Yb2InGe2 [P4/mbm] by r²SCAN+rVV10 -> magnetic moment 0.00 μB/atom
Mg2HgSe3 [Cc, no. 9] by r²SCAN+rVV10 -> magnetic moment 0.00 μB/atom
KHg2-type SrAl2 by r2SCAN -> magnetic moment 0.00 μB/atom
LiCo3O6 [C2/m, no. 12] by r2SCAN -> magnetic moment 0.00 μB/atom
lithium zinc thiophosphate (LiZnPS4) [I-4, no. 82] by r²SCAN+rVV10 -> magnetic moment 0.00 μB/atom
CaCuPb3 [Cmmm, no. 65] by r2SCAN -> magnetic moment 0.00 μB/atom
CaAu6Bi2 [P3m1] by r2SCAN -> magnetic moment 0.00 μB/atom
Y2Ni21B6 [Fm-3m, no. 225] by r2SCAN -> magnetic moment 0.03 μB/atom
Ba4Mg(CN2)4F2 [P21/c, no. 14] by HSE06 -> magnetic moment 0.00 μB/atom
TaFeP [Pnma, no. 62] by r²SCAN+rVV10 -> magnetic moment 0.00 μB/atom
Y2Al3Si [R-3m, no. 166] by r2SCAN -> magnetic moment 0.00 μB/atom
Ba3LaIn4 [P4/mmm, no. 123] by r2SCAN -> magnetic moment 0.00 μB/atom
Al10Ge2O19 [Cmc21, no. 36] by HSE06 -> magnetic moment 0.00 μB/atom
La7InAl7AsO24 [P1] by r²SCANh -> magnetic moment 0.00 μB/atom
Y5In2O [Pnma] by r²SCAN+rVV10 (remark: the magnetic order is undecided) -> magnetic moment 0.12 μB/atom
LaBi3Fe4O12 [Pm, no. 6] by r²SCAN+U -> magnetic moment 0.00 μB/atom
Ba4Ce2O7 [Cmce] by r2SCAN -> magnetic moment 0.00 μB/atom
Ag2HgSiTe3Se [P1] by r²SCAN+rVV10 -> magnetic moment 0.00 μB/atom
Hg4Te2SeS [I-42m] by r²SCANh -> magnetic moment 0.00 μB/atom
A15 Nb3Ir by r²SCAN+rVV10 -> magnetic moment 0.00 μB/atom
β-silver telluride by r²SCAN+rVV10 -> magnetic moment 0.00 μB/atom
Co3Ni2 [R-3m, no. 166] by r2SCAN -> magnetic moment 1.39 μB/atom [expt.: Co0.6Ni0.4 (alloy, Fm-3m): saturation moment per atom 1.33 μB]
La3Bi5O12 [I-43m, no. 217] by HSE06 -> magnetic moment 0.00 μB/atom
LaAgF4 [P4/mmm] by r2SCAN -> magnetic moment 0.00 μB/atom